Calculated properties

H abstraction from CH3OH* forming CH3O* and H* on Ir(111) functionalized with 1.9 acac per nm², 1.61 nm² cell, acac: acetylacetonate
functional: RPBE//rev-vdW-DF2
remark: the barrier may be too high, as the path starts above the reactants' lowest state; the reactant is unbound in this method, so this means little
forward activation barrier from the adsorbed reactant: 0.61 eV

the reaction Ru(chd)(CO)3* → Ru(cyclo[CH2CHCHCHCHCH])(CO)3* + H* on Al-terminated RuAl(100) precovered with 1.9 CH3CH(CH2)CH3 per nm², 1.61 nm² cell, chd: 1,3-cyclohexadiene
functional: r²SCAN+rVV10//rev-vdW-DF2
remark: the same calculation in rev-vdW-DF2 missed its lab check on clean surfaces' barriers
forward activation barrier from the adsorbed reactant: 1.15 eV

CH3CH2I(ads) → C2H5(ads) + I(ads) on Ru(0001) at an I precoverage of 4.9 nm⁻², A = 1.02 nm²
functional: r²SCAN+rVV10//rev-vdW-DF2
remark: the same calculation in rev-vdW-DF2 missed its lab check on clean surfaces' barriers; further bonds break past the saddle
forward activation barrier from the adsorbed reactant: 0.33 eV
reverse reaction barrier with respect to separately adsorbed products: 0.98 eV
change in transition-state energy from the clean surface, with both energies relative to the gas: 0.96 eV

reaction Rh(hfac)(CO)2* → Rh(CO)2* + hfac* on Rh(111) precovered with 2.5 CH3 per nm², 1.57 nm² cell, hfac: hexafluoroacetylacetonate
functional: rev-vdW-DF2
remark: this method missed its lab check on clean surfaces' barriers; the barrier may be too high, as the path starts above the reactants' lowest state; the search may have missed a lower arrangement of the layer
forward activation barrier from the adsorbed reactant: 0.98 eV
E_TS − E(gas-phase reactant): -2.48 eV
change in transition-state energy from the clean surface, with both energies relative to the gas: 0.03 eV

the reaction Mo(PF3)6* → Mo(PF3)5* + PF3* on Mo(110) precovered with 6.8 NH per nm², 1.75 nm² cell
functional: optB88-vdW//rev-vdW-DF2
remark: the same calculation in rev-vdW-DF2 missed its lab check on clean surfaces' barriers; only an estimate, as no saddle converged
forward activation barrier from the adsorbed reactant: 0.95 eV
E_TS − E(gas-phase reactant): 0.20 eV

reaction Si2H6* → SiH3SiH2* + H* on Si-terminated CoSi2(111) precovered with 2.7 Me-amd per nm², 1.49 nm² cell, Me-amd: N,N'-dimethylacetamidinate
functional: rev-vdW-DF2
remark: this method missed its lab check on clean surfaces' barriers; the layer has a lower arrangement that the search missed
forward activation barrier from the adsorbed reactant: 0.83 eV
E_TS − E(gas-phase reactant): 0.20 eV

dissociation step *Al(CH3)Cl → *AlCl + *CH3 on the (0001) facet of Co
functional: r²SCAN+rVV10//rev-vdW-DF2
remark: the same calculation in rev-vdW-DF2 missed its lab check
forward activation barrier from the adsorbed reactant: 0.34 eV

NO(a) → N(a) + O(a) dissociation step on the Al-terminated NiAl(100) facet
functional: optB88-vdW//rev-vdW-DF2
remark: the same calculation in rev-vdW-DF2 missed its lab check
forward activation barrier from the adsorbed reactant: 0.01 eV

reaction Sc(CH3NCH2)(N(CH3)2)2* → Sc(N(CH3)2)2* + CH3NCH2* on Sc/Si-terminated ScSi(010) (axes c < a < b)
functional: optB88-vdW//rev-vdW-DF2
remark: the same calculation in rev-vdW-DF2 missed its lab check; further bonds break past the saddle
forward activation barrier from the adsorbed reactant: 1.86 eV

surface reaction SiH2I2* → SiHI2* + H* on silicon-terminated tetragonal WSi2(112) precovered with 9.6 CO/nm², A = 1.24 nm²
functional: r²SCAN+rVV10//rev-vdW-DF2
remark: the same calculation in rev-vdW-DF2 missed its lab check on clean surfaces' barriers; the surface itself rearranges; the layer rearranges into a lower form than its reference; an adsorbed state may be short-lived; the layer has a lower arrangement that the search missed; counts from the reactant's rearranged layer; the search may have missed a lower arrangement of the layer; may include a further rebuilding of the surface; the layer is metastable; only an estimate, as no saddle converged; the top lies below the separated reactants or products
forward activation barrier from the adsorbed reactant: 1.51 eV

Al(CH3)2Cl* → Al(CH3)Cl* + CH3* over Al-terminated θ-phase CuAl2(001), hfac precoverage 2.2 nm⁻², 1.83 nm² cell, hfac: hexafluoroacetylacetonate
functional: RPBE//rev-vdW-DF2
remark: the layer rearranges into a lower form than its reference; the layer has a lower arrangement that the search missed; counts from the reactant's rearranged layer; the top may be too high, as its layer is in a higher form than the reactant's; the search may have missed a lower arrangement of the layer; the reactant is unbound in this method, so this means little
forward activation barrier from the adsorbed reactant: 0.88 eV

surface step SiHCl3* → SiCl3* + H* on the Si-terminated (011) facet of MnP-structured RhSi (axis convention b < a < c) at 12.6 Si/nm² precoverage, A = 1.58 nm²
functional: r²SCAN+rVV10//rev-vdW-DF2
remark: the same calculation in rev-vdW-DF2 missed its lab check on clean surfaces' barriers; the search may have missed a lower arrangement of the layer
forward activation barrier from the adsorbed reactant: 0.35 eV
E_TS − E(gas-phase reactant): -0.10 eV

reaction C2H2* → 2 CH* on Si-terminated ZrSi2(021) (axes c < a < b)
functional: optB88-vdW//rev-vdW-DF2
remark: the same calculation in rev-vdW-DF2 missed its lab check
forward activation barrier from the adsorbed reactant: 1.17 eV
E_TS − E(gas-phase reactant): -1.29 eV

reaction SiH3CH3* → SiH2CH3* + H* on Si-terminated tetragonal MoSi2(112) precovered with 3.6 (Cp) per nm², A = 1.65 nm²
functional: RPBE//rev-vdW-DF2
remark: the layer rearranges into a higher form than its reference, and a lower one may exist; the search may have missed a lower arrangement of the layer; the reactant is unbound in this method, so this means little
forward activation barrier from the adsorbed reactant: 1.64 eV

CH3Cl* → CH3* + Cl* on Al/Cu-terminated η2-CuAl(001) (axes b < c < a)
functional: rev-vdW-DF2
remark: this method missed its lab check
forward activation barrier from the adsorbed reactant: 0.50 eV
E_TS − E(gas-phase reactant): 0.06 eV

dissociation of adsorbed TaNI3 into adsorbed TaI3 and adsorbed N on the N-terminated (10-11) surface of ε-TaN
functional: optB88-vdW//rev-vdW-DF2
remark: the same calculation in rev-vdW-DF2 missed its lab check
forward activation barrier from the adsorbed reactant: 2.65 eV

the reaction Al(CH2CHCH2)Cl2* → Al(CH2CHCH2)Cl* + Cl* on Al-terminated Ni2Al3(10-11)
functional: optB88-vdW//rev-vdW-DF2
remark: the same calculation in rev-vdW-DF2 missed its lab check
forward activation barrier from the adsorbed reactant: 0.06 eV
E_TS − E(gas-phase reactant): -2.80 eV

elementary step Hf(NH2)Br* → HfBr* + NH2* on HfN(100) with mixed Hf/N termination
functional: RPBE//rev-vdW-DF2
forward activation barrier from the adsorbed reactant: 1.57 eV

reaction Ni(iPr-dad)2* → Ni(iPr-dad)* + iPr-dad* on Ni/Si-terminated NiSi(111) precovered with 2.6 Si per nm², 1.54 nm² cell, iPr-dad: 1,4-diisopropyl-1,4-diazabutadiene
functional: rev-vdW-DF2
remark: this method missed its lab check on clean surfaces' barriers; the saddle has no imaginary mode on a rigid slab; the surface itself rearranges; DFT didn't follow the whole path
forward activation barrier from the adsorbed reactant: 0.54 eV
E_TS − E(gas-phase reactant): -1.26 eV

TiCl(ads) → Ti(ads) + Cl(ads) on mixed Si/Ti-terminated Ti5Si3(0001)
functional: RPBE//rev-vdW-DF2
forward activation barrier from the adsorbed reactant: 0.54 eV

SiH3N(CH3)2(ads) → SiH2N(CH3)2(ads) + H(ads) on Ni-terminated δ-Ni2Si(100) (axes b < a < c), Cl-precovered at 5.7 nm⁻², A = 1.05 nm²
functional: r²SCAN+rVV10//rev-vdW-DF2
remark: the same calculation in rev-vdW-DF2 missed its lab check on clean surfaces' barriers; the layer rearranges into a higher form than its reference, and a lower one may exist; it may split as it lands
forward activation barrier from the adsorbed reactant: 0.00 eV

the reaction CHCCHCHO* → CCHCHO* + CH* on Pt(111)
functional: rev-vdW-DF2
remark: this method missed its lab check; the saddle has no imaginary mode on a rigid slab
forward activation barrier from the adsorbed reactant: 1.07 eV

the reaction SiCl2CH3* → SiClCH3* + Cl* on Si-terminated Mo5Si3(110)
functional: optB88-vdW//rev-vdW-DF2
remark: the same calculation in rev-vdW-DF2 missed its lab check
forward activation barrier from the adsorbed reactant: 0.27 eV

transfer of one chlorine atom from SiHCl3* to the surface, leaving SiHCl2*, on CoSi(100) (Co/Si-terminated, 4.3 preadsorbed PF3/nm²), A = 1.17 nm²
functional: r²SCAN+rVV10//rev-vdW-DF2
remark: the same calculation in rev-vdW-DF2 missed its lab check on clean surfaces' barriers; an adsorbed state may be short-lived; the saddle has no imaginary mode on a rigid slab; an earlier saddle may be higher; the slab's lower magnetic state isn't used
forward activation barrier from the adsorbed reactant: 1.25 eV